Simulation summary

formula; case; functional; remark; IR intensity per cell with the field normal to the surface [km/mol]
α-cristobalite SiO2(101) surface with 4.9 single silanol groups per nm²; "band of the bend of OH bonded to Si (mixed with the Si-O stretch of OH bonded to Si; one mode per cell) at the reacting site after the step O-HfCl3* + H2Se → O-HfCl2(SeH)* + HCl (earlier: HfCl4 binds at O-H and loses Cl as HCl), lateral cell size 1.6 nm²"; GGA-PBEsol; "not checked against measurements; the product may have lower forms"; 30